DFT results

HISS run on defect complex of an oxygen vacancy and an added fluorine atom near the a-HfO2/a-InGaZn4O7 heterointerface, z = 1.8 Å into amorphous HfO2, with z = 0 at interface 1 (remark: one site in one model; shallow levels aren't counted) finished: Fermi-level-independent charge state in the band gap of amorphous InGaZn4O7 = 1 e
DFT-HSE06 run on Sn substituting for Zn near the a-Al2O3/a-InGaZn4O7 interface, z = 2.3 Å into amorphous InGaZn4O7, with z = 0 at interface 1 (remark: one site in one model; shallow levels aren't counted) finished: Fermi-level-independent charge state in the band gap of amorphous InGaZn4O7 = 2 e